DFT results

With r2SCAN+D3(BJ)-ATM+SOC, we obtain for tetragonal potassium lithium oxide KLiO (space group I4/mmm) a volume per atom of 19.3 Å3/atom.
Calculations on defect chalcopyrite CdIn2Se4 (space group I-4) with r²SCAN yield a volume per atom of 29.4 Å3/atom.